DFT-r2SCAN gives YBC in Cmcm a mass density of 4.76 g/cm³, a signed distance to the hull of all other phases (positive above) of 55 meV/atom, a cohesive energy (E_coh) of 6.53 eV/atom and a density of states at the Fermi level of 0.19 per eV per atom. DFT-r2SCAN predicts that cubic RhCuZn2 (211) in Fm-3m has a surface formation energy of 1.64 J m⁻².